First-principles data

crystal	space group	functional	density ρ [g/cc]	decomposition energy (negative if stable) [meV/atom]	atomization energy per atom [eV atom⁻¹]
monoclinic ZrSe2S	P2_1/m	r2SCAN+rVV10	5.08	40	4.91